First-principles data

r2SCAN meta-GGA gives the (20-1) surface plane of Y<sub>6</sub>C<sub>2</sub>PSe<sub>3</sub> (C2/m) (half a layer of Se termination above 2 Y) an E<sub>vac</sub> − E<sub>F</sub> of 4.85 eV.

r2SCAN meta-GGA predicts that the (0001) surface plane of C14 SmOs<sub>2</sub> (half a layer of Os termination above Sm) has an E<sub>vac</sub> − E<sub>F</sub> of 2.52 eV.

r2SCAN meta-GGA gives the (100) surface of Ba (Im-3m) (ending in Ba over Ba) an E<sub>vac</sub> − E<sub>F</sub> of 2.30 eV. Experiment gives Ba (Im-3m) a work function of 2.55 eV (photoelectric effect).

r2SCAN meta-GGA gives the (0001) surface plane of HoCuAl intermetallic (P-62m) (Cu<sub>2</sub>Al<sub>3</sub> termination above Ho<sub>3</sub>Cu) an E<sub>vac</sub> − E<sub>F</sub> of 4.40 eV.

r2SCAN meta-GGA predicts that the (111) surface plane of Pt (Pt termination above Pt) has an E<sub>vac</sub> − E<sub>F</sub> of 5.75 eV. In experiments on it, the work function is 5.9 eV ((111) face, clean surface).

r2SCAN meta-GGA gives the (110) surface plane of praseodymium iron antimonide (PrFe<sub>4</sub>Sb<sub>12</sub>) (Im-3) (half a layer of Sb termination above Fe<sub>2</sub>Sb<sub>2</sub>) an E<sub>vac</sub> − E<sub>F</sub> of 4.58 eV.

r2SCAN meta-GGA gives the (01-1) surface plane of vanadium oxide (V<sub>9</sub>O<sub>17</sub>) (P-1) (O termination above VO (out of VO<sub>2</sub>) and O) an E<sub>vac</sub> − E<sub>F</sub> of 4.80 eV.

r2SCAN meta-GGA predicts that the (101) surface plane of Li<sub>2</sub>Sr<sub>3</sub> intermetallic (P4<sub>2</sub>/mnm) (Li termination above Sr) has an E<sub>vac</sub> − E<sub>F</sub> of 2.74 eV.

r2SCAN meta-GGA gives the (111) surface plane of half-Heusler NbCoSb (Sb termination above Co) an E<sub>vac</sub> − E<sub>F</sub> of 4.95 eV.

r2SCAN meta-GGA predicts that the (110) surface plane of tetragonal spinel CuMn<sub>2</sub>O<sub>4</sub> (Cu termination above 2 O) has an E<sub>vac</sub> − E<sub>F</sub> of 4.79 eV.

r2SCAN meta-GGA gives the (010) surface plane of silver copper fluoride (AgCu<sub>3</sub>F<sub>9</sub>) (P2<sub>1</sub>/m) (F (out of AgF<sub>3</sub>) termination above 3 F) an E<sub>vac</sub> − E<sub>F</sub> of 8.65 eV.

r2SCAN meta-GGA predicts that the (110) surface plane of Pr<sub>11</sub>Ni<sub>4</sub>In<sub>9</sub> intermetallic (Cmmm) (Pr termination above PrIn) has an E<sub>vac</sub> − E<sub>F</sub> of 2.81 eV.

r2SCAN meta-GGA gives the (001) surface plane of LaRhAl<sub>6</sub> intermetallic (P4/mmm) (Al termination above 2 Al) an E<sub>vac</sub> − E<sub>F</sub> of 4.20 eV.

r2SCAN meta-GGA predicts that the (110) surface of ZrS (P4/nmm) (ending in ZrS over ZrS) has an E<sub>vac</sub> − E<sub>F</sub> of 2.92 eV.

r2SCAN meta-GGA predicts that the (0001) surface plane of titanium niobium sulfide (TiNb<sub>3</sub>S<sub>6</sub>) (P6<sub>3</sub>22) (half a layer of Ti termination above 3 S) has an E<sub>vac</sub> − E<sub>F</sub> of 3.21 eV.

r2SCAN+rVV10 predicts that the (0001) surface plane of Y<sub>8</sub>Ge<sub>3</sub>AsTe<sub>4</sub> (R-3m) (half a layer of Te termination above 4 Y) has an E<sub>vac</sub> − E<sub>F</sub> of 4.67 eV.

r2SCAN meta-GGA gives the (101) surface of SrFeCoGe2 (I-4m2) (ending in Ge over Fe) an E<sub>vac</sub> − E<sub>F</sub> of 4.54 eV.

r2SCAN meta-GGA predicts that the (100) surface of ZrRh3B (Pm-3m) (ending in ZrRh over Rh2B) has an E<sub>vac</sub> − E<sub>F</sub> of 4.26 eV.

r2SCAN meta-GGA gives the (001) surface plane of hafnium titanium carbide (HfTi<sub>5</sub>C<sub>5</sub>) (C2/m) (half a layer of Ti termination above TiC) an E<sub>vac</sub> − E<sub>F</sub> of 3.13 eV.

r2SCAN meta-GGA predicts that the (10-10) surface plane of ScZrAu<sub>2</sub>Ga<sub>2</sub> intermetallic (P-6m2) (2 Au termination above ScZr) has an E<sub>vac</sub> − E<sub>F</sub> of 4.86 eV.

r2SCAN meta-GGA gives the (100) surface plane of Ca<sub>8</sub>Ga<sub>2</sub>Al intermetallic (C2/m) (half a layer of Ca termination above Ca and Al) an E<sub>vac</sub> − E<sub>F</sub> of 2.65 eV.

r2SCAN meta-GGA predicts that the (001) surface of La2Ni4GaSb3 (P-4m2) (ending in Ni over GaSb) has an E<sub>vac</sub> − E<sub>F</sub> of 4.33 eV.

r2SCAN meta-GGA gives the (10-10) surface of Sc3Ni2Zn3 (P-62m) (ending in half a plane of ScZn over Zn) an E<sub>vac</sub> − E<sub>F</sub> of 3.74 eV.

r2SCAN meta-GGA predicts that the (10-10) surface plane of scandium rhodium arsenide (ScRhAs) (P-62m) (Sc termination above As) has an E<sub>vac</sub> − E<sub>F</sub> of 3.51 eV.

r2SCAN meta-GGA gives the (001) surface of BaSi (Cmcm) (ending in half a plane of BaSi over BaSi) an E<sub>vac</sub> − E<sub>F</sub> of 2.40 eV.

r2SCAN meta-GGA predicts that the (001) surface plane of TiNiIrPt intermetallic (Pmmm) (NiPt termination above TiIr) has an E<sub>vac</sub> − E<sub>F</sub> of 4.61 eV.

r2SCAN meta-GGA gives the (110) surface plane of HoAu intermetallic (Pm-3m) (HoAu termination above HoAu) an E<sub>vac</sub> − E<sub>F</sub> of 3.39 eV.

r2SCAN meta-GGA predicts that the (110) surface plane of thallium iron sulfide (Tl<sub>2</sub>Fe<sub>3</sub>S<sub>4</sub>) (Ibam) (Tl termination above 2 S) has an E<sub>vac</sub> − E<sub>F</sub> of 4.18 eV.

r2SCAN meta-GGA gives the (0001) surface plane of barium vanadium oxide (BaV<sub>6</sub>O<sub>11</sub>) (P6<sub>3</sub>/mmc) (BaVO<sub>3</sub> termination above V) an E<sub>vac</sub> − E<sub>F</sub> of 2.60 eV.

r2SCAN meta-GGA gives the (001) surface plane of ordered Hf<sub>1.5</sub>Ti<sub>0.5</sub>N (Amm2) (Hf termination above Hf<sub>2</sub>N) an E<sub>vac</sub> − E<sub>F</sub> of 3.55 eV.

r2SCAN meta-GGA gives the (10-11) surface plane of D024 ZrPt<sub>3</sub> (ZrPt termination above ZrPt<sub>3</sub>) an E<sub>vac</sub> − E<sub>F</sub> of 4.60 eV.

r2SCAN meta-GGA gives the (100) surface plane of chromium gallium carbide (Cr<sub>3</sub>GaC) (Pm-3m) (Cr<sub>2</sub>C termination above CrGa) an E<sub>vac</sub> − E<sub>F</sub> of 4.34 eV.